Q: What does DFT (r2SCAN) give for P_{In} in c-In2O3 (charge +2, on the In site with 6 O at 2.13 to 2.23 Å, atom: In with 6 O at 2.08 to 2.60 Å, 3.8 Å from the defect)?
A: The ground-state partial charge on indium from Bader analysis is 1.91 e and the In Bader charge variation ΔQ with respect to the perfect lattice is -0.02 e.